{"formula": "ZnInF5 (zinc indium fluoride)", "sg": "C2/c, #15", "case": "Se substitutional on F (site 1 of 3), 1-in-20 replacement", "xc": "AM05", "M_tot per cell [μ_B]": 1, "largest on-site spin moment [μ_B]": 0.517}
{"formula": "SrAl2S4 (strontium aluminum sulfide)", "sg": "Cccm, #66", "case": "neutral Al vacancy defect, simulation box of 28 atoms", "xc": "DFT-PBEsol", "remark": "doubtful", "M_tot per cell [μ_B]": 0.426, "largest on-site spin moment [μ_B]": 0.087}
{"formula": "Mn-Ni-Cu compound MnNiCu2", "sg": "I4/mmm, #139", "case": "vanadium substitutional on Mn, 1-in-9 replacement", "xc": "DFT-r2SCAN", "length of lattice vector a [Å]": 3.531, "lattice parameter c [Å]": 7.563, "average distance from the dopant site to its 12 nearest neighbors [Å]": 2.538, "relative variation of the volume per atom [%]": -0.144}
{"formula": "USbBi", "sg": "P4/nmm, #129", "case": "As substitutional on Bi, 1-in-8 replacement", "xc": "DFT-PBEsol", "length of lattice vector a [Å]": 4.323, "lattice parameter c [Å]": 8.582, "average distance from the dopant site to its 12 nearest neighbors [Å]": 3.324, "relative variation of the volume per atom [%]": -1.993}
{"formula": "ZnSrOTe", "sg": "Cmc2_1, #36", "case": "(100) face, 4.2 Å thick", "xc": "DFT-PBEsol", "E_vac − E_CBM [eV]": 2.83}
{"formula": "TiRuRhZn", "case": "(110) film, about 9 Å thick, with Ir for the outermost Rh", "xc": "DFT-PBEsol", "work function [eV]": 4.81}
{"formula": "Cu2ZrS3 (copper zirconium sulfide)", "sg": "P2_1/m, #11", "case": "two-dimensional structure, layer count 2", "xc": "rVV10", "remark": "doubtful: the cells may differ in a second way, such as a distortion that only some of them made, so their differences needn't come from the stated change", "cleaving energy [J m⁻²]": 0.40}
{"formula": "Al2Ga4P5As", "sg": "P3m1, #156", "case": "neutral Ga vacancy defect (site 2 of 4), simulation box of 36 atoms", "xc": "optPBE-vdW", "calculated highest occupied to lowest unoccupied eigenvalue gap [eV]": 0.000}
{"formula": "Mn4GeS8", "sg": "F-43m, #216", "xc": "DFT-r2SCAN", "heat of formation [eV/atom]": -0.75}
{"formula": "Ni-Al compound NiAl5", "sg": "I4/mcm, #140", "case": "neutral Al-on-Ni antisite defect, 48-atom supercell, Ni-rich conditions", "xc": "DFT-PBEsol", "remark": "doubtful", "defect formation energy [eV]": 3.08}
{"formula": "Rb2ReCl6", "sg": "Fm-3m", "case": "(111) surface, 5.7 Å film", "xc": "GW (G0W0 from r2SCAN)", "remark": "not the ground state", "calculated electronic band gap [eV]": 5.04}
{"formula": "SnVS2Se2", "sg": "Pm, #6", "case": "P substitutional on Se (site 1 of 4), dopant: P, 25%", "xc": "LAK", "density of electronic states g(E) within roughly 0.4 eV on either side of the Fermi level [states/eV per atom]": 0.295, "spin polarisation of the electronic states near the Fermi level [%]": 78.70, "M_tot per cell [μ_B]": 3.074, "largest on-site spin moment [μ_B]": 1.827}
{"formula": "Sc-Rh-Cu-Zn compound Sc4Rh2CuZn", "sg": "R-3m, #166", "case": "(10-10) face, 5.3 Å thick", "xc": "DFT-r2SCAN", "density of electronic states g(E) within roughly 0.2 eV on either side of the Fermi level [states/eV per atom]": 0.831}
{"formula": "Mo3Co3Al2", "sg": "R32", "case": "(10-10) surface, 10.0 Å film", "xc": "DFT-HSE06", "calculated electronic band gap [eV]": 0.00}
{"formula": "Yb2CN2O2", "sg": "P-3m1", "case": "Se substituting for N, 1 in 8", "xc": "r2SCAN-L", "remark": "doubtful: it includes the strain energy of another functional's geometry", "substitution energy E_sub [eV]": 5.55}
{"formula": "ZrRb2Cl2I4", "sg": "C2/m, #12", "xc": "DFT-r2SCAN", "volume per atom [Å³ per atom]": 38.8}